Computed values

r2SCAN+rVV10 with HSE06 band edges predicts that the 2D heterostructure MoSe2/PdSe2 has a ΔEc (top layer relative to the bottom layer) of -0.130 eV. r2SCAN+rVV10 gives Fm-3m Co2FeAl(110) on Pm-3m PrCd(110) a work of interfacial separation of 2.88 J/m^2, a shortest nearest-neighbor distance across the interface of 2.72 angstrom and a ΔΦ (film relative to the substrate) of 1.34 eV. r2SCAN+rVV10 gives P6_3/mmc Ru(10-11) covered by P6_3/mmc Zr(0001), lattice match 3 a work of interfacial separation of 5.42 J/m^2, a shortest nearest-neighbor distance across the interface of 2.44 angstrom and a ΔΦ (film relative to the substrate) of -0.625 eV. r2SCAN+rVV10 with HSE06 band edges gives the Cmcm La3TaO7(110)/Pc Ag2ZnSiS4(010) interface a ΔEv (film relative to the substrate) of 0.164 eV and a ΔEc (film relative to the substrate) of 2.11 eV. r2SCAN+rVV10 with HSE06 band edges predicts that monolayer InSe supported on Al(110) (remark: this method failed a lab check: a barrier's change between two contacts, against spectra) has an electron Schottky barrier of 0.141 eV and a hole Schottky barrier of 2.27 eV. r2SCAN+rVV10 with HSE06 band edges predicts that the Pbam Pb3O4(100)/Pm-3m BaSnO3(110) interface has a ΔEv (film relative to the substrate) of 1.19 eV and a ΔEc (film relative to the substrate) of 0.349 eV. r2SCAN predicts that a NiSi/GaP(110) Schottky contact has an interface energy per unit area of 1.41 J/m^2. r2SCAN+rVV10 gives Fe(110) on TaN(10−11) (ε-TaN structure) a work of separation (WoS) of 3.71 J/m^2, a work of adhesion (capped at twice the metal surface energy) of 3.71 J/m^2, a wetting angle of 72.2 ° and an interfacial distance of 1.55 angstrom. r2SCAN+D4 gives BiGeTe3 (R-3) a magnetic moment per atom of 0.00 Bohr magnetons per atom. DD-RSH-CAM gives NaCa4B3N6 (Im-3m) a calculated band gap of 4.06 eV. r2SCAN+rVV10 with HSE06 band edges predicts that Pnnm In4Se3(010) on Fm-3m PbF2(110) has a ΔEv (film relative to the substrate) of 3.64 eV and a ΔEc (film relative to the substrate) of -1.17 eV. r2SCAN+rVV10 gives P21 Te2O5(100) on P42/mnm SnO2(100), fit 2 a work of interfacial separation of 1.57 J/m^2, a shortest nearest-neighbor distance across the interface of 1.87 angstrom and a potential step due to the interface dipole of 0.373 eV. r2SCAN+rVV10 with HSE06 band edges predicts that the Pnma BaI2(001)/Fd-3m Ge(111) interface has a ΔEv (film relative to the substrate) of -2.21 eV and a ΔEc (film relative to the substrate) of 1.01 eV. r2SCAN gives a TiN/In2AsP(001) Schottky contact an interface energy per unit area of 1.51 J/m^2. r2SCAN+rVV10 with HSE06 band edges predicts that KBr(001) (rock salt structure) with a Pt(111) overlayer has an electron Schottky barrier of 3.03 eV. r2SCAN+rVV10 gives F-43m GaAs(111)B covered by R-3m CdCl2(0001) a work of interfacial separation of 0.213 J/m^2, a shortest nearest-neighbor distance across the interface of 2.60 angstrom and a potential step due to the interface dipole of -0.495 eV.